According to r2SCAN+rVV10, ZrO2:Si (6.25 cat%) in the monoclinic P21/c phase (εxx = εyy = -2% referred to the polar phase's (001) plane, this phase's own lowest-energy orientation, one SQS realization, Zr30Si2O64) (remark: the monoclinic phase is strongly distorted) has a density ρ of 5.750 g/cc and an effective infrared-active mode frequency of 358 cm-1.